Pr₂Pd₂In [P4/mbm], V_Pd[0], Pd-rich; r2SCAN; defect formation energy: 1.48 eV
CrSi [P213], neutral Si vacancy, Si-rich; r2SCAN; defect formation energy: 2.38 eV
tetragonal Ba₂CoSi₂O₇, V_O[0], site 8f at 0.08 0.2 0.82, O-rich; r2SCAN+U; defect formation energy: 5.91 eV
Zr₄Ni₂H₉ [P-1], V_Zr[0], site 2i at 0.25 0.4 0.58, Zr-rich; r2SCAN; defect formation energy: 3.08 eV
ordered W₀.₅Mo₀.₅ [Cmmm], V_W[0], W-rich; r2SCAN; defect formation energy: 3.42 eV
Sr₄AlTaO₈ [Cmmm], V_O[0], site 4i at 0 0.16 0, O-rich; r2SCAN; defect formation energy: 6.63 eV
SrO2 [I4/mmm], neutral Sr vacancy, Sr-rich; r2SCAN; defect formation energy: 7.60 eV
Fe2CoGe [F-43m], neutral Fe vacancy, site 4a at 0 0 0, Fe-rich; r2SCAN; defect formation energy: 0.15 eV
Sc₂NiPtC [P4/mmm], V_Pt[0], Pt-rich; r2SCAN; defect formation energy: 2.22 eV
Sr₂ScF₇ [P2₁/c], V_Sc[0], Sc-rich; r2SCAN; defect formation energy: 19.12 eV
Co₃Al₃Si₄ [Im-3m], V_Si[0], Si-rich; r2SCAN; defect formation energy: 2.35 eV
La₆BO₆N₃ [Cmcm], V_N[0], site 4c at 0 0.7 0.25, N-rich; r2SCAN; defect formation energy: 3.03 eV
kutnahorite (CaMn(CO₃)₂), V_Ca[0], Ca-rich; r2SCAN+U; defect formation energy: 8.74 eV
BaPtZnSn₂ [P4/nmm], V_Zn[0], Zn-rich; r2SCAN; defect formation energy: 0.63 eV
TiGeO₄ [Cmmm], V_Ge[0], Ge-rich; r2SCAN; defect formation energy: 10.00 eV
Mg₃Ni₂₀B₆ [Fm-3m], V_B[0], B-rich; r2SCAN; defect formation energy: 2.58 eV
SrAlGe [P-6m2], V_Ge[0], Ge-rich; r2SCAN (remark: ends as Al on Ge's site beside a vacancy of Al); defect formation energy: 1.78 eV
yttrium dodecaboride [Fm-3m], V_Y[0], Y-rich; r2SCAN; defect formation energy: 6.24 eV
Ba₃Mo₂O₉ [R-3c], V_Mo[0], Mo-rich; r2SCAN; defect formation energy: 11.84 eV
Zr₃Te [I-4], V_Te[0], Te-rich; r2SCAN; defect formation energy: 4.10 eV
molybdenum ditelluride [P-6m2], V_Mo[0], site 1a at 0 0 0, Mo-rich; r2SCAN+rVV10; defect formation energy: 3.71 eV
CaMgGeO4 [Pnma], neutral Mg vacancy, Mg-rich; r2SCAN; defect formation energy: 9.85 eV
zinc gallate [Imma], V_Zn[0], Zn-rich; r2SCAN; defect formation energy: 5.68 eV
LaPdSb2 [P4/nmm], neutral La vacancy, La-rich; r2SCAN+rVV10; defect formation energy: 4.62 eV
SnGe7 [P-43m], neutral Ge vacancy, site 4e at 0.26 0.26 0.26, Ge-rich; r2SCAN; defect formation energy: 1.98 eV
Sc₉Te₂ [Cmc2₁], V_Sc[0], site 4a at 0 0.18 0.37, Sc-rich; r2SCAN; defect formation energy: 1.43 eV
orthorhombic dicalcium germanide, V_Ca[0], site 4c at 0.15 0.25 0.58, Ca-rich; r2SCAN; defect formation energy: 2.31 eV
ordered GaSb₀.₁₂₅As₀.₈₇₅ [F-43m], V_Sb[0], Sb-rich; r2SCAN; defect formation energy: 2.99 eV
L12 Fe₃Pt, V_Fe[0], Fe-rich; r2SCAN; defect formation energy: 1.28 eV
Ag₂MgInF₇ [Imma], V_F[0], site 8h at 0 0.1 0.27, F-rich; r2SCAN; defect formation energy: 4.28 eV
beta-lead(II) oxide [Pbcm], V_Pb[0], Pb-rich; r2SCAN+rVV10; defect formation energy: 4.65 eV
fergusonite gadolinium niobate, V_Nb[0], Nb-rich; r2SCAN (remark: ends as O on Nb's site beside a vacancy of O); defect formation energy: 14.34 eV